With DD-PBE0 on HSE06 geometries, we obtain for the Ca<sub>Hf</sub>–V<sub>O</sub> pair in monoclinic hafnium dioxide (charge state -1, total spin 1/2, O site with CN = 3 (avg. O–Hf 2.08 Å), point group ≈ C1) a combined contribution of all calcium atoms to the net spin magnetisation of 0.12 electrons, a combined contribution of all hafnium atoms to the net spin magnetisation of 0.57 electrons and a combined contribution of all oxygen atoms to the net spin magnetisation of 0.30 electrons.
With r²SCAN on HSE06 geometries, we obtain for the Ca<sub>Ga</sub>–N<sub>O</sub> pair in monoclinic gallia (charge: +3 e, spin: 1/2, sites: O (CN = 3, mean d(O–Ga) = 1.91 Å) and Ga (CN = 6, mean d(Ga–O) = 2.00 Å), approx. symmetry: C1) a combined contribution of all calcium atoms to the net spin magnetisation of 0.00 electrons, a combined contribution of all gallium atoms to the net spin magnetisation of 0.04 electrons, a combined contribution of all nitrogen atoms to the net spin magnetisation of 0.62 electrons and a combined contribution of all oxygen atoms to the net spin magnetisation of 0.34 electrons.